Simulation summary

formula  space group  method  m$_{orb}$(V) for M ∥ c [Bohr magnetons]  orbital moment of V for a-axis magnetisation [Bohr magnetons]
hexagonal VCo$_{7}$  P$\bar{6}$m2  r2SCAN + SOC  -0.022  -0.022